Calculated properties

An atomically thin sheet of Tl2O (bilayer, one layer rotated by 180°, Tl over deeper-lying Tl) was studied in r2SCAN (remark: doubtful), where its spacing of the two layers' centres equals 6.610 Å.